First-principles data

Within r²SCAN+U, monoclinic barium molybdenum oxide (Ba3Mo2O8) in #5 is found to have a site magnetic moment (max.) of 0.42 μ_B, a magnetisation μ0M of 0.00 T and a min(E_non-FM) − EFM of -1 meV per magnetic atom.
Within r²SCAN, cubic titanium zinc oxide (Ti3Zn2O) in #213 (remark: the magnetic order is undecided) is found to have a site magnetic moment (max.) of 0.32 μ_B, a magnetisation μ0M of 0.23 T, an absolute value of the spin polarization at EF of 35 % and a min(E_non-FM) − EFM of 1 meV per magnetic atom.
NaSc2Nb4Co in P4/nmm was studied in r²SCAN, where its site magnetic moment (max.) equals 1.42 μ_B, its magnetisation μ0M equals 0.00 T, its absolute value of the spin polarization at EF equals 0.00 % and its min(E_non-FM) − EFM equals -7 meV per magnetic atom.
Within r²SCAN, ScNbCo2Si2 in Pmn21 (remark: the magnetic order is undecided) is found to have a site magnetic moment (max.) of 0.76 μ_B, a magnetisation μ0M of 0.21 T, an absolute value of the spin polarization at EF of 4 % and a min(E_non-FM) − EFM of 3 meV per magnetic atom.